Computed values

| crystal | system | theory | remark | result |
|---|---|---|---|---|
| the aqueous oxidation of the Si-H bond of Si(SiH3)3-H (a cluster model of silicon) by HO2⁻ | 6 further explicit waters, etchant at 1 mol/L, one-step oxidation | ωB97M-V/C-PCM//B3LYP-D4 | this method missed its lab check; probably too high, as this functional overestimates saddles with a long O-O bond | Gibbs energy of the transition state relative to the separated reactants (Si-O forms, H-O forms, Si-H breaks and O-O breaks, 25 °C) 97.1 kJ/mol |
| aqueous cleavage of the Sn-O bond of Sn(OH)3-OIn(OH)2(H2O) (a cluster model of an oxide of In, Ga, Zn or Sn, such as IGZO or ITO) by water | 3 further explicit waters, in pure water, hydrolysis | ωB97M-V/SMD//B3LYP-D4 | this method missed its lab check; includes the metal's uptake of water; the metal may hold too few waters; forms with a further bridge, which can be much lower, were left out | Gibbs energy of the transition state relative to the separated reactants (Sn-O breaks, 25 °C) -52.3 kJ/mol; Gibbs energy of the product complex relative to the separated reactants (25 °C) -65.1 kJ/mol |
| silicon oxidation by aqueous H<sub>2</sub>SO<sub>5</sub> in the cluster approximation (Si-Si bond of Si(SiH<sub>3</sub>)(OH)<sub>2</sub>-SiH<sub>3</sub>) | 3 further explicit waters, etchant at 1 mol/L, its parts already together, one-step oxidation | ωB97M-V/C-PCM//B3LYP-D4 | this method missed its lab check | Gibbs energy of the transition state relative to the separated reactants (2 Si-O bonds form, Si-Si breaks, O-O breaks and 2 H transfers, 25 °C) 97.1 kJ/mol |
| the aqueous oxidation of the Si-H bond of SiH-H on an edge of a ten-atom cage cut from silicon and capped with H, as on a (100) face (a cluster model of silicon) by H2O2 with HCl | 3 further explicit waters, etchant at 1 mol/L, its parts already together, one-step oxidation | ωB97M-V/C-PCM//B3LYP-D4 | this method missed its lab check; probably too high, as this functional overestimates saddles with a long O-O bond | Gibbs energy of the transition state relative to the separated reactants (Si-O forms, H-O forms, Si-H breaks, O-O breaks and H transfer, 25 °C) 141.9 kJ/mol |
| ZrF<sub>3</sub>-NHZr(OH)<sub>3</sub> + H2O reaction (aq, Zr–N cleavage, cluster model of oxidized Zr nitride surface) | 3 further explicit waters, in pure water, hydrolysis | ωB97M-V/C-PCM//B3LYP-D4 | this method missed its lab check; includes the metal's uptake of water; the metal may hold too few waters; forms with a further bridge, which can be much lower, were left out | Gibbs energy of the transition state relative to the separated reactants (Zr-N breaks, 25 °C) -156.3 kJ/mol |
| the aqueous cleavage of the Ti-N bond of Ti(OH)3-NHTi(OH)3 (a cluster model of the oxidised surface of a nitride of Ti) by acid hydrolysis with H3O⁺ | 3 further explicit waters, etchant at 1 mol/L, hydrolysis | r²SCAN-D4/SMD//B3LYP-D4 | this method missed its lab check; no saddle was found, so a constrained structure stands in for it; includes the metal's uptake of water; the metal may hold too few waters; forms with a further bridge, which can be much lower, were left out | Gibbs energy of the transition state relative to the separated reactants (Ti-N breaks, 25 °C) -14.8 kJ/mol |
| aqueous reaction of H<sub>2</sub>O<sub>2</sub> with GeH(GeH<sub>3</sub>)<sub>2</sub>-GeH<sub>3</sub> (a model cluster for germanium) that oxidizes the Ge–Ge bond | 3 further explicit waters, etchant at 1 mol/L, one-step oxidation | PBE0-D3(BJ)/SMD//B3LYP-D4 | this method missed its lab check | Gibbs energy of the transition state relative to the separated reactants (2 Ge-O bonds form, Ge-Ge breaks and O-O breaks, 25 °C) 167.7 kJ/mol |
| Zr(OH)<sub>3</sub>-NHZr(OH)<sub>3</sub> + H2O reaction (aq, Zr–N cleavage, cluster model of oxidized Zr nitride surface) | 3 further explicit waters, in pure water, hydrolysis | PBE0-D3(BJ)/SMD//B3LYP-D4 | this method missed its lab check; no saddle was found, so a constrained structure stands in for it; includes the metal's uptake of water; the metal may hold too few waters; forms with a further bridge, which can be much lower, were left out | Gibbs energy of the transition state relative to the separated reactants (Zr-N breaks, 25 °C) -73.3 kJ/mol |
| Si-Cl bond cleavage in Si(SiH<sub>3</sub>)<sub>3</sub>-Cl (cluster model of halogen-etched Si) by aqueous OH⁻ | 2 further explicit waters, etchant at 1 mol/L, direct path with no adduct | ωB97M-V/SMD//B3LYP-D4 | this method missed its lab check; no saddle was found, so a constrained structure stands in for it | Gibbs energy of the transition state relative to the separated reactants (Si-O forms, Si-Cl breaks and H transfer, 25 °C) 32.7 kJ/mol |
| aqueous oxidation of the Si-Si bond of Si(BH3⁻)(SiH3)(OH)-SiH3 (a cluster model of silicon with boron) by peracetic acid | 3 further explicit waters, etchant at 1 mol/L, one-step oxidation | ωB97M-V/C-PCM//B3LYP-D4 | this method missed its lab check | Gibbs energy of the transition state relative to the separated reactants (2 Si-O bonds form, Si-Si breaks, O-O breaks and 2 H transfers, 25 °C) 94.6 kJ/mol |
| H<sub>2</sub>O<sub>2</sub>/F⁻ oxidation of the Ge-Ge bond in GeH<sub>2</sub>(GeH<sub>3</sub>)-GeH<sub>3</sub>, a cluster model of germanium, in water | 3 further explicit waters, etchant at 1 mol/L, its parts already together, one-step oxidation | ωB97M-V/C-PCM//B3LYP-D4 | this method missed its lab check | Gibbs energy of the transition state relative to the separated reactants (2 Ge-O bonds form, Ge-Ge breaks, O-O breaks and H transfer, 25 °C) 161.2 kJ/mol |